With r2SCAN+rVV10, we obtain for NaZn2AlSe4 (space group I-42m, No. 121) a field gradient Vzz (Na) of 0.58 ×10²¹ V/m², a field gradient's asymmetry (Na) of 0.00, a quadrupole coupling size (Na) of 1.45 MHz, a highest NQR line (Na) of 0.726 MHz, a field gradient Vzz (Zn) of 2.27 ×10²¹ V/m² and a field gradient's asymmetry (Zn) of 0.00.
Calculations on BiCr(PO4)2 (space group P-3m1, No. 164) with r2SCAN+U yield a mean spins with what they induce (Cr) of 3 μB.
Calculations on SrAu4In5 (space group C2/m) with DFT (r2SCAN) yield a states at the Fermi level per eV per atom of its element (Sr 4d) of 0.27, a states at the Fermi level per eV per atom of its element (Au 5d) of 0.053, a states at the Fermi level per eV per atom of its element (In 5s) of 0.053 and a states at the Fermi level per eV per atom of its element (In 5p) of 0.35.
Calculations on C8H20NiO8 (space group P-1, No. 2) with r2SCAN+rVV10 yield a field gradient Vzz (Ni) of -1.43 ×10²¹ V/m², a field gradient's asymmetry (Ni) of 0.72, a quadrupole coupling size (Ni) of 5.59 MHz and a highest NQR line (Ni) of 3.02 MHz.
With r2SCAN+U shifted to the HSE06 gap, we obtain for BaSrFe4O8 (space group Imm2, No. 44) a refractive index at 589 nm (along a) of 2.00, a refractive index at 589 nm (along b) of 2.02 and a refractive index at 589 nm (along c) of 2.00.
Calculations on RuIrGa2 (space group P4/mmm, No. 123) with DFT (r2SCAN) yield an interband ε2 (3 eV) of 12 and an interband ε2 (5 eV) of 7.0.
With r2SCAN+rVV10, we obtain for Bi2ZnF12 (space group P-1, No. 2) a quadrupole coupling size (Zn) of 3.59 MHz and a highest NQR line (Zn) of 0.994 MHz.
Calculations on Ce5Fe2B6 (space group R-3m, No. 166) with DFT (r2SCAN) yield an interband ε2 (0.5 eV) of 57, an interband ε2 (0.75 eV) of 52, an interband ε2 (1 eV) of 40, an interband ε2 (1.25 eV) of 29, an interband ε2 (1.5 eV) of 27 and an interband ε2 (2 eV) of 22.
With DFT (r2SCAN), we obtain for ThNi2Al3 (space group P6/mmm, No. 191) a plasma frequency of 4.78 eV, a rms Fermi velocity of 5.87 ×10⁵ m/s, a resistivity times mean free path of 13.1 ×10⁻¹⁶ Ω m², a lowest plasma frequency of 4.28 eV, a highest plasma frequency of 5.01 eV and a resistivity times mean free path along best axis of 11.6 ×10⁻¹⁶ Ω m².
With DFT (r2SCAN), we obtain for V6Rh5Pd (space group Pm, No. 6) a nearest neighbours (V–V) of 2.47 Å, a nearest neighbours (V–Rh) of 2.56 Å and a nearest neighbours (V–Pd) of 2.63 Å.
With DFT (r2SCAN), we obtain for Ti4GeC2Bi (space group P-6m2) an electrons per atom (filled shells, C 2p) of 3.4, a band centre from the Fermi level (filled shells, C 2p) of -3.71 eV, an electrons per atom (filled shells, Bi 6s) of 1.7, a band centre from the Fermi level (filled shells, Bi 6s) of -12.01 eV and an electrons per atom (filled shells, Bi 6p) of 3.5.
With DFT (r2SCAN), we obtain for FePtAs6 (space group C2/m, No. 12) a mean Bader charge (Fe) of 0.28 e, a mean Bader charge (Pt) of -0.38 e and a mean Bader charge (As) of 0.02 e.